DFT results

| formula | case | method | result |
|---|---|---|---|
| Si(110) with a single hydrogen atom chemisorbed on each first-layer silicon atom | etch step (*Si)(*SiH)2SiH + HF(g) + H2O(g) → (*Si)(*SiH)SiHF + *SiH2 + H2O(g) (HF breaking the Si-Si chain bond, with H2O as the proton's relay), 1.25 nm² cell | r2SCAN+rVV10 | Si-F distance at the transition state (a bond that the reaction forms) 1.76 Å; O-H distance at the transition state (a bond that the reaction forms) 0.99 Å; Si-H distance at the transition state (a bond that the reaction forms) 1.79 Å; scissile F–H bond length in the transition structure 1.68 Å; scissile O–H bond length in the transition structure 1.41 Å; TS bond distance of the Si–Si bond cleaved in the reaction 2.53 Å |
| β-Si<sub>3</sub>N<sub>4</sub>(0001) with 6.0 × 10¹⁴ F/cm² and 6.0 × 10¹⁴ NH/cm² | etch step (*N)2SiF2 + HF(g) → (*N)SiF3 + *NH (HF breaking the Si-N back bond; once the site has reacted with 1 HF; the site also has a dative bond to *NH2), 1.50 nm² cell | r2SCAN+rVV10 | Si-F distance at the transition state (a bond that the reaction forms) 2.40 Å; N-H distance at the transition state (a bond that the reaction forms) 1.24 Å; scissile F–H bond length in the transition structure 1.21 Å; scissile Si–N bond length in the transition structure 2.01 Å; lower-bound value of the transition structure's imaginary frequency 596 cm-1 |
| F-terminated α-cristobalite SiO<sub>2</sub>(101) (4.9 F nm⁻²) | etch step (*O)3SiF + HF(g) → (*O)2SiF2 + *OH (HF breaking the Si-O back bond), 1.63 nm² cell | r2SCAN+rVV10 | Si-F distance at the transition state (a bond that the reaction forms) 1.85 Å; O-H distance at the transition state (a bond that the reaction forms) 1.14 Å; scissile F–H bond length in the transition structure 1.22 Å; scissile Si–O bond length in the transition structure 1.78 Å; lower-bound value of the transition structure's imaginary frequency 650 cm-1 |